crystal  system  method  remark  result
α-cristobalite SiO2(101) with 4.9 single silanols per nm²  In atom (bonded to 2 C and O, and to O of the surface) of intact adsorbed InMe2(OiPr), coverage 0.61 per nm²  r2SCAN+rVV10  at best metastable, as a reacted form is lower  bonded In–C distance 2.14 Å; bonded In–O distance 2.16 Å; length of the In-O bond to the substrate 2.37 Å; vertical distance above the highest heavy atom of the adsorbate-free surface 1.9 Å
bare W(110) surface  In atom (in C2H6In; bonded to 2 C, and to 4 W of the surface) of the adsorbed product of the step InMe3 → InMe2* + Me*, coverage 0.88 per nm²  r2SCAN+rVV10  the product may have lower forms  bonded In–C distance 2.19 Å; min. In-W bond length (to surface) 2.86 Å; distance from In to the farthest surface W atom bonded to it 3.33 Å; vertical distance above the highest heavy atom of the adsorbate-free surface 2.4 Å